First-principles data

PBE predicts that orthorhombic ordered Ta0.5Nb0.5W6 in Cmmm has an energy relative to the composition-weighted average of NbW6 and TaW6 in their Fmmm forms of -0.260 meV/atom.